DFT results

[transition-state theory on r2SCAN+rVV10] amorphous Si4O5N2 network, reaction Si-O + NH3 → Si-NH2 + H-O of one molecule with one Si-O bond, at one 1.65 Å bond picked for a low transition state, with the attacked Si bonded to 2 O and 2 N, and the leaving O to 2 Si at an angle of 91° to the bond (remark: not checked against measurements; a learned potential made the glass; no tunnelling or back reaction): base-10 logarithm of the ZPE-inclusive rate prefactor in s⁻¹ at 25 °C = 15.2, lg k at 400 °C (rate constant k in s⁻¹, reactant molecule already beside the bond) = 9.6, log10 of the rate in s⁻¹, normalized per bond, at the equilibrium gas loading for 1 bar and 400 °C = 2.7, base-10 logarithm of the ZPE-inclusive rate prefactor in s⁻¹ at 400 °C = 14.0, lg k at 900 °C (rate constant k in s⁻¹, reactant molecule already beside the bond) = 11.2, log10 of the rate in s⁻¹, normalized per bond, at the equilibrium gas loading for 1 bar and 900 °C = 3.6
[DFT-HSE06] single O adatom on a freestanding 1T-SnSe2 monolayer (remark: the same atoms are lower as another defect; not checked against measurements): binding energy of the free neutral atom to the sheet (positive if bound) = 3.23 eV
[r2SCAN+rVV10] Pca2_1 HfO2:(Al,Ti) with 12.5% Al and 6.25% Ti on the cation sublattice and 3.12% charge-compensating V_O on the O sublattice, stress-free, one quasi-random Hf26Al4Ti2O62 cell (remark: the polar phase is strongly distorted): ECN of O = 3.1, average bond distance of O to its bonded neighbors = 2.064 angstrom
[DFT-r2SCAN] a-InGaZnO (In:Ga:Zn = 1:2:1) with one O atom replaced by N, at an O site originally bonded to Ga at 1.84 Å, Zn at 1.92 Å, In at 2.10 Å (remark: a learned potential made the glass; not checked against measurements, and a related check on crystals missed; a single hole may be bound too weakly; one site in one model; includes a lasting rearrangement of the glass): correlation energy U including structural relaxation = 1.29 eV
[r2SCAN+rVV10 on rescaled r2SCAN geometries] TaC (Fm-3m, cubic), Cl trapped at a vacancy of C (remark: not checked against measurements; the small cell strains the interstitial, raising its energy): log10 of the vacancy-to-host-atom ratio at which half of the chlorine is trapped at 100 °C = -75.1, log10 of the vacancy-to-host-atom ratio at which half of the chlorine is trapped at 400 °C = -41.3, log10 of the vacancy-to-host-atom ratio at which half of the chlorine is trapped at 800 °C = -25.6
[optB88-vdW on rev-vdW-DF2 geometries] pristine (111) facet of Cu, ordered monolayer of the carboxylic acid C9H18O2 (R-COOH → RCOO* + ½ H2, R = octyl), 3.64 molecules per nm², 1 per cell (remark: this kind of calculation missed its lab check; such changes were mostly too negative; noisy by about 0.05 eV): coating-induced work function change = -0.90 eV
[r2SCAN+rVV10] Si2H6 adsorbed on freestanding graphene, coverage 0.77 per nm², intact (remark: some Bader basins are ill defined): total Bader charge summed over the adsorbate atoms, net of nuclear charge = 0.00 e
[rev-vdW-DF2] CH3CH2CH2* → CH3CHCH2* + H* on Ir(211) (remark: this method missed its lab check): reaction barrier measured from the adsorbed reactant = 0.23 eV
[r2SCAN+rVV10] antipolar orthorhombic (Pbca) ZrO2 with Ba on 6.25% of the cation sites and compensating vacancies on 3.12% of the O sites, stress-free, one quasi-random Zr30Ba2O62 cell: volume per cation = 34.35 Å^3
[optB88-vdW//rev-vdW-DF2] the reaction MoOCl4* + Al* → MoOCl3* + AlCl* on Mo(110) (remark: this method puts whole depositions too far uphill): energy of reaction with all species adsorbed separately = -0.76 eV
[PBE0-D3(BJ)] gas-phase reaction Ga(mmp) → Ga + mmp, mmp: 1-methoxy-2-methyl-2-propoxo (remark: not checked against measurements): bond dissociation enthalpy at 298 K = 404.4 kJ/mol, reaction entropy change at 298 K, 1 bar = 133 J/(mol K)
[DFT-r2SCAN] bixbyite In2O3, N_O-V_In pair, in its lowest form at each charge (remark: its two charges lie on unlike sites or axes; not checked against measurements): (4+/2+) CTL above the VBM = 0.15 eV, pressure coefficient of the energy separation from the VBM up to the (+4/+2) level = -29 meV/GPa, rate of change with pressure of EC − ET for the (+4/+2) level = 62 meV/GPa
[r2SCAN+rVV10] bare CoSi2(111), ending in a Si-Co-Si trilayer, C atom (in C4CoO4; bonded to O and Co; C-O 1.14 Å, C-Co 1.78 Å; one of 4 alike) of reacted Co2(CO)8 (split into 2 × C4CoO4 (on Co and Si)), coverage 0.91 per nm² (remark: other products may be lower): vertical offset Δz from the highest non-H atom of the pre-adsorption surface = 3.5 angstrom
[DFT-HSE06] beta-Si3N4, P_Si center, charge -2, spin 1/2, about C1 symmetry, nucleus: Si with 4 N at 1.72 to 1.75 Å, 2.89 Å from the atom with the most spin, mean of 2 alike (remark: this charge is never the stable one; the isotropic part lacks core polarization): isotropic part of the ²⁹Si hyperfine tensor = -32.7 MHz, anisotropic ²⁹Si hyperfine constant b (A∥ = a + 2b) = -1.95 MHz
[ωB97X-D3(BJ)] the gas-phase insertion SiH2Cl2 + SiCl2 → SiHCl2SiHCl2: ΔSr(T = 298 K, P = 1 bar) = -167.2 J/(mol K), change in zero-point energy on reaction = 5.7 kJ/mol
[DFT-r2SCAN] amorphous In-Zn oxide (In:Zn = 1:1), 13 O atoms (those within 4 Å of the defect) at an O vacancy holding one H (charge +1; as H on metal; the missing O was bonded to 1 In and 3 Zn; nearest metals Zn at 1.9 Å, In at 1.9 Å, Zn at 2.1 Å, Zn at 2.6 Å and Zn at 3.3 Å) (remark: not checked against measurements; a learned potential made the glass; without the cell's charged background, about 0.2 eV higher per unit of positive charge): initial-state ⟨EB(defect) − EB(no defect)⟩ for the O 1s level of the same atoms = 0.10 eV
[r2SCAN+rVV10] YF3(010), ligand transfer F* + SiCl2(CH3)2 → Cl* + SiFCl(CH3)2, which hands Cl to a top Y atom (originally bonded to 8 F), 1.66 nm² cell (remark: the saddle covers only a later part of the step): ΔZPE of activation from the adsorbed state = 0.01 eV, zero-point energy correction to the transition-state energy, relative to the separated reactants = 0.03 eV
[ωB97M-V/C-PCM//B3LYP-D4] the aqueous cleavage of the Si-O bond of Si(OSiH3)2F-OSiH3 (a cluster model of SiO2) by water (helped by H3PO4), 3 further explicit waters, etchant at 1 mol/L, associative path (remark: this method missed its lab check): free energy of the pre-reaction complex with respect to the isolated reactants at 25 °C = 41.8 kJ/mol, ΔG‡(TS1) vs. separated reactants (Si–O formation, 25 °C) = 63.8 kJ/mol, Gibbs free energy of the first intermediate (adduct) relative to the separated reactants at 25 °C = 55.3 kJ/mol, free energy of intermediate 2 (an adduct) with respect to the isolated reactants at 25 °C = 68.2 kJ/mol, Gibbs free energy of the third intermediate (adduct) relative to the separated reactants at 25 °C = 77.4 kJ/mol, free energy of the product complex with respect to the isolated reactants at 25 °C = 49.3 kJ/mol
[LAK on r2SCAN geometries] amorphous oxide of In and Zn in the atomic ratio 5:1, O atom (bonded to 4 In and 1 Zn; 2.93 Å from the defect) at interstitial H (charge -1; as a hydroxyl; nearest metals Zn at 2.1 Å, In at 2.5 Å, In at 2.5 Å, In at 2.6 Å and In at 3.2 Å) (remark: such values missed their lab check; a learned potential made the glass; it may ionize in a larger cell; metals trap two of the electrons, and in HSE06 such forms are almost never as stable as charge +1): C_Q(¹⁷O) = -0.93 MHz
[r2SCAN+rVV10//PBE0-D3(BJ)] gas-phase reaction Al(dmap)(CH3)2 → Al(CH3NCH2CH(CH3)O)(CH3)2 + CH3, dmap: 1-dimethylamino-2-propoxide (remark: not checked against measurements): molar reaction enthalpy at 298 K = 283.8 kJ/mol
[r2SCAN + a wind-force scattering model] MoSi2 (I4/mmm, tetragonal), jump of one host Si atom into a neighboring Si vacancy, 2.63 Å jump with fractional vector -0.5, -0.5, -0.17 (remark: this method missed its lab check; the scattering model may not suit this case; may be far off, as the crystal has few carriers; its sign is often wrong in transition metals): electromigration wind-force coefficient K, Z*_wind × ρ, with j parallel to the jump vector (negative = force in the direction of electron flow) = 43 μΩ cm, wind-force parameter K = Z*w ρ for c-axis current (negative when the electron wind pushes the atom along the electron flow) = 141 μΩ cm, electron-wind coefficient K, wind effective charge times resistivity, for current perpendicular to c (negative for a force along the electron flow) = 9 μΩ cm
[rev-vdW-DF2 on r2SCAN+rVV10 geometries] phosphosilicate glass with one P to eight Si (modelled as Si32P4O74), reaction P-O + HCl → P-Cl + H-O of one molecule with one P-O bond, at one 1.57 Å bond picked as typical, with the attacked P bonded to 4 O, and the leaving O to 1 P and 1 Si at an angle of 134° to the bond (remark: not checked against measurements; the glass is a bond-switching model): pre-reactive complex energy relative to the separated reactants (free molecule and empty glass) = -0.38 eV
[optB88-vdW//rev-vdW-DF2] reaction Ir(CH2CHCH2)(CO)3(g) → Ir(s) + 13/4 C(s) + 3/2 CO2(g) + 5/4 CH4(g) (remark: this method missed its lab check, putting depositions too far uphill): ΔE_elec of reaction = -3.45 eV, free energy change of the reaction at 200 °C, 1 bar of each gas = -4.14 eV, free energy change of the reaction at 300 °C, 1 bar of each gas = -4.28 eV, free energy change of the reaction at 400 °C, 1 bar of each gas = -4.41 eV
[ωB97M-V//ωB97X-D3(BJ)] the gas-phase dissociation MoSCl → MoCl + S (remark: not checked against measurements): bond cleavage energy at 0 K = 4.25 eV